Pt-Zn-Ni compound PtZn7Ni (space group Fmm2) by MACE-MPA-0 (machine-learned potential) -> formation energy -0.21 eV/atom
Hf2Ni3Si4 (space group P-3m1) by AM05 -> formation energy -0.48 eV/atom
MgHf3N (magnesium hafnium nitride) (space group Pm-3m) by TPSS -> formation energy -0.69 eV/atom
La2Pt8NiPd (space group P6/mmm) by SCAN+rVV10 (remark: doubtful: it includes the strain energy of another functional's geometry) -> formation energy -0.84 eV/atom